compound	symmetry	functional	volume [Å³ per atom]
CsGeBiI6	P312, #149	r2SCAN	51.5